## cubic Sc2O3, Fe_Sc, 8a site, CN = 6 (O), d_avg = 2.12 Å
DFT (r2SCAN) results
local moment on the Fe atom (charge +1, in its PAW sphere): 3.45 μB
local moment on the Fe atom (charge 0, in its PAW sphere): 4.13 μB
local moment on the Fe atom (charge -1, in its PAW sphere): 3.64 μB
local moment on the Fe atom (charge -2, in its PAW sphere): 3.30 μB